HSE06-D3(BJ)//r2SCAN+rVV10 run on α-cristobalite SiO2(101) surface with 4.9 single silanol groups/nm², reaction O-Si(OEt)3* + OH → O-Si(OEt)2(OCHMe)* + H2O (hydrogen abstraction by a radical; following O-H* + Si(OEt)4 → O-Si(OEt)3* + EtOH; the grafted Si is bonded to one O of the surface), slab area 1.63 nm² per cell finished: calculated HOMO–LUMO gap of the thin slab before reaction (including surface states) = 7.06 eV, vacuum-referenced highest occupied level of the unreacted slab = -8.00 eV, E_LUMO − E_vac of the slab before reaction = -0.94 eV, calculated electronic gap of the thin slab model with its surface states following the reaction and release of any volatile product = 3.67 eV, top of the slab's occupied states referenced to vacuum after the step once any gaseous product has left = -4.85 eV, lowest unoccupied eigenvalue of the final-state slab (E_vac = 0, any gas-phase product removed) = -1.17 eV
HSE06-D3(BJ)//r2SCAN+rVV10 run on F-covered Si(110) with one adatom bound to each topmost Si, etch step (*Si)(*SiF)SiF2 + HCl(g) → (*Si)SiClF2 + *SiHF (HCl breaking the Si-Si chain bond; once the site has reacted with 1 F2), supercell cross-section 1.25 nm² (remark: its k-points omit Γ, so the gap may be too wide) finished: calculated HOMO–LUMO gap of the thin slab before the step, including surface states = 2.45 eV, vacuum-aligned HOMO level of the starting slab = -7.45 eV, vacuum-aligned LUMO level of the starting slab = -4.99 eV, calculated electronic band gap of the thin slab in the transition structure, with surface states included = 2.43 eV, calculated thin-slab energy gap with the products still on the surface, taking surface states into account = 2.44 eV
HSE06-D3(BJ)//r2SCAN+rVV10 run on β-Si3N4(0001) terminated with 6.0 NH2 and 6.0 NH groups per nm², reaction Ta-N-H* + Si2Cl6 → Ta-N-Si(SiCl3)Cl2* + HCl (next cycle's ligand exchange; following N-H* + TaCl5 → N-TaCl4* + HCl and then N-TaCl4* + NH3 → N-TaCl3(NH2)* + HCl and then N-TaCl3(NH2)* + NH3 → N-TaCl2(NH2)2* + HCl and then N-TaCl2(NH2)2* + NH3 → N-TaCl(NH2)3* + HCl and then N-TaCl(NH2)3* + NH3 → N-Ta(NH2)4* + HCl; the grafted Ta is bonded to one NH of the surface; SiCl3 = trichlorosilyl), slab area 1.50 nm² per cell finished: calculated HOMO–LUMO gap of the thin slab before reaction (including surface states) = 4.10 eV, vacuum-referenced highest occupied level of the unreacted slab = -4.96 eV, E_LUMO − E_vac of the slab before reaction = -0.86 eV
HSE06-D3(BJ)//r2SCAN+rVV10 run on H-covered Ge(111) with one adatom bound to each topmost Ge, etch step (*Ge)2Ge(OH)2 + H2O(g) + H2O(g) → (*Ge)Ge(OH)3 + *GeH + H2O(g) (H2O breaking the Ge-Ge back bond, with a second H2O as the proton's relay; once the site has reacted with 1 H2O), supercell cross-section 1.25 nm² (remark: its k-points omit Γ, so the gap may be too wide) finished: calculated HOMO–LUMO gap of the thin slab before the step, including surface states = 1.88 eV, vacuum-aligned HOMO level of the starting slab = -5.02 eV, vacuum-aligned LUMO level of the starting slab = -3.14 eV, calculated electronic band gap of the thin slab in the transition structure, with surface states included = 1.73 eV, calculated E_LUMO − E_HOMO of the reacted thin slab (surface states counted, any gas product removed) = 1.87 eV, top of the slab's occupied states relative to vacuum at the end of the step, with any evolved gas removed = -4.98 eV
HSE06-D3(BJ)//r2SCAN+rVV10 run on hydroxylated α-Al2O3(0001), with 15.3 bridging OH per nm², reaction O-H* + SnMe4 → O-SnMe3* + CH4 (first ligand exchange), slab area 1.37 nm² per cell finished: calculated HOMO–LUMO gap of the thin slab before reaction (including surface states) = 5.65 eV, vacuum-referenced highest occupied level of the unreacted slab = -6.32 eV, E_LUMO − E_vac of the slab before reaction = -0.67 eV, calculated thin-slab band gap with surface states for the activated complex = 3.90 eV, calculated electronic gap of the thin slab model with its surface states following the reaction and release of any volatile product = 5.47 eV, top of the slab's occupied states referenced to vacuum after the step once any gaseous product has left = -6.28 eV
HSE06-D3(BJ)//r2SCAN+rVV10 run on Si0.5Ge0.5(100)-2×1 with one Cl saturating the dangling bond of each dimer atom, etch step (*Si)GeCl3 + *Si-Cl → *Si-*Si + GeCl4(g), where the two that stay were already bonded before the step (GeCl4 leaving, with a neighbour's Cl; once the site has reacted with 2 HCl), at the Ge atom initially coordinated to three Cl at 2.15, 2.15 and 2.15 Å and one Si at 2.43 Å, breaking the 2.43 Å bond, 1.22 nm² supercell (remark: includes the strain of a crowded layer; its k-points omit Γ, so the gap may be too wide; one random arrangement of the alloy) finished: calculated HOMO–LUMO gap of the thin slab before the step, including surface states = 2.00 eV, vacuum-aligned HOMO level of the starting slab = -6.61 eV, vacuum-aligned LUMO level of the starting slab = -4.61 eV, calculated electronic band gap of the thin slab in the transition structure, with surface states included = 0.68 eV